Calculated properties

Q: What does rev-vdW-DF2 give for ZrI4 adsorbate on the clean (111) surface of copper (coverage 1.14 per nm², intact)?
A: The shortest adsorbate–surface Zr–Cu distance is 2.43 Å.